First-principles data

Formula & Symmetry & Functional & Result \\
\hline
hexagonal InAu3 & #194 & DFT-r2SCAN & average interband ε₂ between 800 and 2500 nm 5.7 \\
tetragonal GaInAg2Te4 & #82 & r2SCAN+rVV10 & mean atoms-in-molecules (AIM) charge on Ag 0.14 e; mean atoms-in-molecules (AIM) charge on In 0.83 e; mean atoms-in-molecules (AIM) charge on Ga 0.72 e; mean atoms-in-molecules (AIM) charge on Te -0.46 e \\
monoclinic La4As2N2Se & #12 & r2SCAN+rVV10 & electric field gradient (EFG) V_zz at arsenic nuclei 28.1 ×10²¹ V/m²; arsenic electric field gradient (EFG) asymmetry parameter 0.13; unsigned quadrupole coupling constant (QCC) of As 211 MHz; highest NQR transition frequency for As 106 MHz; electric field gradient (EFG) V_zz at nitrogen nuclei 0.74 ×10²¹ V/m²; nitrogen electric field gradient (EFG) asymmetry parameter 0.66 \\
monoclinic Mo4W4Nb3 & #12 & DFT-r2SCAN & reflectivity at 450 nm 59 %; reflectivity at 550 nm 57 %; reflectivity at 633 nm 60 %; reflectivity at 650 nm 61 % \\
orthorhombic Sr2BN2F & #62 & DFT-r2SCAN & Pugh's ratio B/G 3.26; longitudinal sound velocity 5.10 km s⁻¹; speed of sound (transverse waves) 2.38 km s⁻¹; mean sound velocity v_m 2.68 km s⁻¹; T_D 314 K; theoretical minimum κ_L 0.85 W/m·K \\
hexagonal Ga3IrSr2 & #194 & DFT-r2SCAN & average QTAIM atomic volume of Sr 18.4 Å3; average QTAIM atomic volume of Ir 27.0 Å3; average QTAIM atomic volume of Ga 21.1 Å3 \\
cubic HfY6S8 & #225 & DFT-r2SCAN & Fermi-level DOS including spin-orbit effects 0.43 per eV per atom; E_coh (SOC) 5.81 eV atom⁻¹ \\
orthorhombic Cs3O4 & #43 & r2SCAN+rVV10 & E_above_hull 2 meV per atom; atomisation energy per atom 3.10 eV atom⁻¹; ρ 4.68 g/cm^3 \\